SrGaTaS5 [C2/c] by r²SCAN -> mean distance from the S site to its 2 nearest neighbours 2.374 Å